BEEF-vdW predicts that Ca6PdAu5 [C2/m] has an electronic density of states near the Fermi level (within about 0.4 eV) of 0.579 states/eV per atom.
AM05 predicts that Ni4AuIn [F-43m, cubic] (remark: not the ground state; doubtful) has an electronic density of states near the Fermi level (within about 0.4 eV) of 1.071 states/eV per atom.
DFT-HSE06 predicts that an Ir atom occupying an Ag lattice site in CuAl2-type AgIn2 (on 1 of 8 sublattice sites) has an electronic density of states near the Fermi level (within about 0.4 eV) of 0.339 states/eV per atom.
DFT-PBEsol predicts that a neutral Mo vacancy defect (site 1 of 4) in Nb3Mo13 [Pm-3m, cubic] (32-atom host supercell) (remark: doubtful) has an electronic density of states near the Fermi level (within about 0.4 eV) of 0.674 states/eV per atom.
TPSS predicts that TaNb2N3 [Imm2, orthorhombic] has an electronic density of states near the Fermi level (within about 0.4 eV) of 0.124 states/eV per atom.
DFT-PBEsol predicts that a Li atom occupying a Cu lattice site in MgPd2Cu [C2/m, monoclinic] (on 1 of 8 sublattice sites) (remark: doubtful: the cells may differ in a second way, such as a distortion that only some of them made, so their differences needn't come from the stated change) has an electronic density of states near the Fermi level (within about 0.4 eV) of 0.228 states/eV per atom.
DFT-HSE06 gives a Zn atom occupying a Ru lattice site in orthorhombic RuB2 (on 1 of 8 sublattice sites) an electronic density of states near the Fermi level (within about 0.4 eV) of 0.150 states/eV per atom.
rVV10 predicts that a neutral Nb vacancy defect in NbWTe4 [P-3m1, trigonal] (48-atom host supercell) (remark: doubtful: the cells may differ in a second way, such as a distortion that only some of them made, so their differences needn't come from the stated change) has an electronic density of states near the Fermi level (within about 0.4 eV) of 0.454 states/eV per atom.
r2SCAN-L predicts that SrMgAlSn2 [I-4m2] has an electronic density of states near the Fermi level (within about 0.4 eV) of 0.369 states/eV per atom.
r2SCAN-L gives an Ir atom occupying a Co lattice site (8-fold site) in Co3Cu2Al8 [Cmmm, orthorhombic] (on 1 of 6 sublattice sites) an electronic density of states near the Fermi level (within about 0.4 eV) of 0.363 states/eV per atom.
HISS predicts that a Cd atom occupying an Al lattice site (12-fold site) in ε-Fe5Al8 (on 1 of 16 sublattice sites) has an electronic density of states near the Fermi level (within about 0.4 eV) of 0.246 states/eV per atom, a degree of spin polarisation around EF of 3.01 %, a cell spin magnetic moment of 24.38 μB and a largest local spin magnetic moment μ_spin of 2.904 μB.
DFT-PBEsol gives a Fe atom occupying a Co lattice site in L12 CoPt3 (on 1 of 8 sublattice sites) an electronic density of states near the Fermi level (within about 0.4 eV) of 1.287 states/eV per atom, a degree of spin polarisation around EF of -43.63 %, a cell spin magnetic moment of 22.99 μB and a largest local spin magnetic moment μ_spin of 3.135 μB.
vdW-DF2 gives a neutral H interstitial in Ba2CuZnO4 [P4/mmm] (32-atom cell) an electronic density of states near the Fermi level (within about 0.4 eV) of 0.322 states/eV per atom.
DFT-r2SCAN predicts that a neutral Mo vacancy defect (site 1 of 3) in Hf2Ta3Mo3C8 [P1, triclinic] (32-atom host supercell) (remark: doubtful: the cells may differ in a second way, such as a distortion that only some of them made, so their differences needn't come from the stated change) has an electronic density of states near the Fermi level (within about 0.4 eV) of 0.286 states/eV per atom.
HISS predicts that Ni substituting for Al (site 1 of 3) in Ca2Pt3CuAl4 [C222] (1 in 12) has an electronic density of states near the Fermi level (within about 0.4 eV) of 0.339 states/eV per atom.
DFT-HSE06 gives LaZrPd6 [P4/mmm, tetragonal] an electronic density of states near the Fermi level (within about 0.4 eV) of 0.156 states/eV per atom.
HLE17 gives a Si atom occupying an As lattice site in LuPtAs [P63/mmc, hexagonal] (Si doping level: 25%) an electronic density of states near the Fermi level (within about 0.4 eV) of 0.297 states/eV per atom.
MS-B86bl gives Ta2AlRh5 [P4/mmm, tetragonal] (far configuration) an electronic density of states near the Fermi level (within about 0.4 eV) of 0.354 states/eV per atom.
DFT-HSE06 predicts that Ba5Ga5Sn [P-6m2, hexagonal] (remark: doubtful) has an electronic density of states near the Fermi level (within about 0.4 eV) of 0.272 states/eV per atom.
DFT-PBEsol predicts that a neutral Al-on-Si antisite in LaAl3Si [I4mm, tetragonal] (25-atom host supercell) has an electronic density of states near the Fermi level (within about 0.4 eV) of 0.457 states/eV per atom.
DFT-HSE06 predicts that Al substituting for Pt (next to 6 Pt and 6 Rh) in Rh5Pt7 [C2/m] (1 in 21) has an electronic density of states near the Fermi level (within about 0.4 eV) of 0.983 states/eV per atom.
rev-vdW-DF2 gives a N atom occupying a C lattice site (site 5 of 7) in V2Nb3Ta2C7 [R3m, rhombohedral] (N doping level: 14.3%) an electronic density of states near the Fermi level (within about 0.4 eV) of 0.462 states/eV per atom.
DFT-PBEsol gives SrNiPb3 [I4mm, tetragonal] an electronic density of states near the Fermi level (within about 0.4 eV) of 0.419 states/eV per atom.
MGGAC predicts that neutral interstitial Ar in BaOsFeO6 [P312, trigonal] (27-atom host supercell) has an electronic density of states near the Fermi level (within about 0.4 eV) of 0.346 states/eV per atom, a degree of spin polarisation around EF of -60.69 %, a cell spin magnetic moment of 6.003 μB and a largest local spin magnetic moment μ_spin of 1.421 μB.